Simulation summary

crystal & space group & case & method & remark & result \\
\hline
rhombohedral PdHfF6 (10-11) surface & R-3 & - & r²SCAN & - & surface energy γ 0.48 J/m^2 \\
orthorhombic NbRuIn2Sn3 & Cmce & - & r²SCAN & - & volume per atom 22.9 A^3/atom \\
tetragonal MgSnO & I4/mmm & - & r²SCAN+rVV10 & - & formation energy per atom -1.73 eV atom⁻¹ \\
triclinic BaCoPtO4 & P-1 & - & r²SCAN+U & - & mass per unit volume 7.71 g/cm^3; energy above the convex hull of competing phases 63 meV per atom \\
monoclinic LiTlBr4 (102) surface & P2_1/c & - & r²SCAN+rVV10 & - & surface energy γ 0.22 J/m^2 \\
TlNdTe2 & R-3m & (0001) surface & r²SCAN+rVV10 & 4f levels left out & valence band maximum below the vacuum level 4.04 eV \\
trigonal In4C & P-3 & - & r²SCAN & - & formation energy per atom 0.02 eV atom⁻¹ \\
monoclinic ZnFeInO4 & P2_1/m & - & r²SCAN+U & - & mass per unit volume 5.99 g/cm^3 \\
triclinic ZnGeF4 & P-1 & - & r²SCAN & - & formation energy per atom -2.38 eV atom⁻¹ \\
CsSrSb & P4/nmm & - & r²SCAN+rVV10 & - & bulk modulus B0 17 GPa \\
orthorhombic Hf3BN5 & Pbam & - & r²SCAN & - & formation energy per atom -1.69 eV atom⁻¹ \\
tetragonal BaCu2O3 & I4_1/amd & - & r²SCAN+U & - & volume per atom 14.4 A^3/atom \\
Cr2GaN MAX phase (10-12) surface & - & - & r²SCAN & - & work function φ 4.05 eV \\
monoclinic Re2Si & C2/m & - & r²SCAN & - & magnetic moment 0.00 μB per atom \\
tetragonal AsTeF & P4/nmm & - & r²SCAN+rVV10 & - & formation energy per atom -0.81 eV atom⁻¹ \\
triclinic In2AlAsP2 & P1 & - & r²SCAN+rVV10 & - & magnetic moment 0.00 μB per atom \\